Computed values

r2SCAN gives interstitial F at the coincidence interface of C54 TiSi2(001) with Ru(0001) (most stable site, one solute atom per 0.79 nm², matched at 1:3 surface cells, rotated by 29.9°, Ru strained by 2% and 1.4%, with a the shortest axis and c the longest) (remark: an idealized interface, with no sites tried inside the Ru) a shortest F-Si distance from the solute of 1.81 Å, a shortest F-Ti distance from the solute of 2.00 Å, a Bader charge of the F solute of -0.96 e and a Voronoi volume of the F solute of 10.8 Å³. r2SCAN gives interstitial F at the (011) twin boundary in C54 TiSi2 (most stable site, one solute atom per 1.13 nm², with a the shortest axis and c the longest) a shortest F-Si distance from the solute of 1.81 Å, a shortest F-Ti distance from the solute of 2.02 Å, a Bader charge of the F solute of -0.95 e and a Voronoi volume of the F solute of 11.4 Å³.